Computed values

Crystal & Symmetry & Case & Functional & Remark & Result \\
\hline
TiSi$_3$TaC$_5$ & No. 156 & nitrogen substitutional on carbon (site 2 of 5), 1 in every 20 substituted & HLE17 & - & density of states within about 0.4 eV of the Fermi level 0.199 states/eV per atom \\
stannite Cu2HgGeS4 & I-42m & V substituting for Hg, 1 in 5 & r²SCAN & doubtful: the run may have ended in a false, metastable or unconverged electronic or spin state & substitution energy -1.01 eV \\